ZrTaB4 in #191, partner: Cu(111); r2SCAN+rVV10; W_ad on Cu(111) (r²SCAN+rVV10): 3.24 J m-2; r2SCAN+rVV10 wetting ratio with Cu(111): 0.87; interfacial energy γ with the copper (111) surface calculated using r2SCAN+rVV10: 1.22 J m-2